Calculated properties

With ωB97M-V/SMD//B3LYP-D4, we obtain for the H3PO4-aided reaction of Si(NHSiH3)2(NH2)-NH2 (SiN cluster model) with liquid water to break the Si-N bond (explicit solvation by 3 further H2O, 1 mol dm⁻³ etchant, by an associative mechanism) (remark: this method missed its lab check) a ΔG of the product complex vs. separated reactants (25 °C) of -68.8 kJ/mol.
With LC-ωPBE-D3(BJ)/SMD//B3LYP-D4, we obtain for the aqueous cleavage of the B-O bond of B(OH)2-OSi(OH)3 (a cluster model of borosilicate glass) by water (helped by H2PO4⁻) (explicit solvation by 3 further H2O, 1 mol dm⁻³ etchant, by an associative mechanism) (remark: this method missed its lab check) a ΔG of the product complex vs. separated reactants (25 °C) of -1.8 kJ/mol.
With ωB97M-V/C-PCM//B3LYP-D4, we obtain for Si-N bond breaking by aqueous N(CH3)4⁺/OH⁻ etchant in the Si nitride model cluster Si(NHSiH3)3-NH2 (3 more waters included explicitly, 1 mol dm⁻³ etchant with its components already associated, proceeds associatively) (remark: this method missed its lab check) a ΔG of the product complex vs. separated reactants (25 °C) of -58.8 kJ/mol.
With ωB97M-V/SMD//B3LYP-D4, we obtain for the wet-etch step in which H3PO4 in water breaks the Ge-O bond of the GeO2 cluster model Ge(OH)2F-OGe(OH)3 (explicit solvation by 3 further H2O, 1 mol dm⁻³ etchant, by an associative mechanism) (remark: this method missed its lab check) a ΔG of the product complex vs. separated reactants (25 °C) of 25.7 kJ/mol.
Calculations on F⁻-induced rupture of the Si–Si bond in the model silicon cluster Si(OH)3-SiH3 in water with NH4⁺ present (3 more waters included explicitly, 1 mol dm⁻³ etchant with its components already associated, proceeds associatively) with DLPNO-CCSD(T)/CBS//B3LYP-D4 plus ωB97M-V/SMD solvation (remark: this method missed its lab check) yield a ΔG of the product complex vs. separated reactants (25 °C) of -89.5 kJ/mol.
Calculations on the aqueous cleavage of the In-O bond of In(OH)2(H2O)-OIn(OH)2(H2O) (a cluster model of In2O3) by H2O2 (keeping its O-O bond) (3 further explicit waters, etchant at 1 mol/L, a path on which the metal first binds the new group) with ωB97M-V/C-PCM//B3LYP-D4 (remark: this method missed its lab check; includes the metal's uptake of water; the metal may hold too few waters; forms with a further bridge, which can be much lower, were left out) yield a ΔG of the product complex vs. separated reactants (25 °C) of -11.3 kJ/mol.
Calculations on OH⁻-mediated Ge–Si bond scission in the SiGe model cluster Ge(SiH3)2F-SiH3 in water (explicit solvation by 3 further H2O, 1 mol dm⁻³ etchant, by an associative mechanism) with LC-ωPBE-D3(BJ)/SMD//B3LYP-D4 (remark: this method missed its lab check) yield a ΔG of the product complex vs. separated reactants (25 °C) of -11.3 kJ/mol.
With ωB97M-V/C-PCM//B3LYP-D4, we obtain for the aqueous cleavage of the Ge-O bond of Ge(OH)3-OH by HF (3 further explicit waters, etchant at 1 mol/L, associative path) (remark: this method missed its lab check) a ΔG of the product complex vs. separated reactants (25 °C) of -6.2 kJ/mol.